Ti2RuSi2 in No. 71, +1.6% biaxial strain in the (001) plane; PET-OMat-S (machine-learned potential); strain-induced change in total energy 9.390 meV atom⁻¹; average in-plane stress (σ_xx + σ_yy)/2 (tensile > 0) 5.998 GPa
VW2C2 in No. 71; GGA-PBEsol; average volume per atom 11.0 Å³ per atom
Sc2InGaN4 in No. 160; MACE-MPA-0 (machine-learned potential); average volume per atom 11.4 Å³ per atom
NaCaLaCl6 in No. 143; HISS; lowest optical phonon frequency at Γ (imaginary shown as negative) 64.75 1/cm
Sb4Se3 in R-3m, +2% uniaxial strain along [1-100]; optPBE-vdW; lowest optical phonon frequency at Γ (imaginary shown as negative) 25.28 1/cm
Be2CdZnS4 in No. 156; HSE (remark: doubtful: it includes the strain energy of another functional's geometry); ΔE_f -0.92 eV/atom
Au2In2SnSb in No. 160; PET-OMat-S (machine-learned potential); C44 5.52 GPa; ν_H 0.451; aggregate compressional wave velocity V_P 2.753 km/s; isotropic aggregate V_S 0.827 km/s; elastic-constant Debye temperature T_D 94.85 K
Sn2Si7C in No. 160; MACE-MPA-0 (machine-learned potential); ΔE_f 0.24 eV/atom
HfZrTiTeS5 in No. 1; HSEsol+SOC; hole effective mass m_h* harmonically averaged over directions 0.317 m_e
In2GaSbAs2 in No. 119; LDA+SOC; calculated bandgap energy 0.00 eV
KSrBi in F-43m; r²SCAN; lowest optical phonon frequency at Γ (imaginary shown as negative) 93.41 1/cm; average κ_L at 300 K 2.622 W/(m·K); mean phonon thermal conductivity κ_ph at 300 K, excluding phonon-isotope scattering 2.631 W/(m·K)
BaCaRh2Ge2 in No. 99; vdW-DF2; DOS within ~0.2 eV of E_F 0.570 states/eV per atom